Calculated properties

According to rev-vdW-DF2, solid Gd(C8H17N2)3 (C8H17N2 has SMILES CC[N-]C(C)=NC(C)(C)C) (molecular crystal, space group P21/c, 4 formula units per primitive cell) has a mean Gd-N bond length of 2.407 Å, a shortest intermolecular H-H contact of 2.06 Å, a shortest intermolecular C-H contact of 2.81 Å and a shortest intermolecular N-H contact of 2.83 Å.